Calculated properties

formula	system	functional	remark	result
amorphous Si₃N₄ surface with 4.3 NH₂ nm⁻² and 4.3 NH nm⁻²	reaction N-H* + Ru(tmm)(CO)3 → N-Ru(CO)3(tmm·H)* (Ru(tmm)(CO)3 = tricarbonyl(trimethylenemethane)ruthenium) at a full inhibitor layer of butylamine (bound by BuNH2 → C4H11N*; 1.7 per nm²), 1.16 nm² cell	HSE06-D3(BJ)//r2SCAN+rVV10	not checked against measurements; a higher saddle may lie on the way; an unconfirmed saddle; its edge-sharing tetrahedra may be unusually reactive; one patch of a glass that a learned potential made; the slab has a lower form	transition-state energy (relative to the separated reactants) 0.62 eV; activation barrier (from the adsorbed state) 1.41 eV; shift of the transition-state energy by the inhibitor (inhibited less uninhibited surface, each at its best site) 0.27 eV
amorphous SiO2 with 4.1 OH per nm²	reaction O-H* + AlCl3 → O-AlCl2* + HCl at a full inhibitor layer of (dimethylamino)trimethylsilane (bound by SiMe3(NMe2) + H* → SiC3H9* + C2H7N; 2.8 per nm²), 1.45 nm² cell	HSE06-D3(BJ)//r2SCAN+rVV10	not checked against measurements; one patch of a glass that a learned potential made; the slab has a lower form	transition-state energy (relative to the separated reactants) 0.48 eV; activation barrier (from the adsorbed state) 1.44 eV; shift of the transition-state energy by the inhibitor (inhibited less uninhibited surface, each at its best site) 1.62 eV; reaction energy (from the separated reactants to the separated products) -0.50 eV